zinc blende GaAs [F-43m], Se<sub>As</sub>–Si<sub>As</sub> complex by HSE → total magnetic moment in charge state 0 0 Bohr magnetons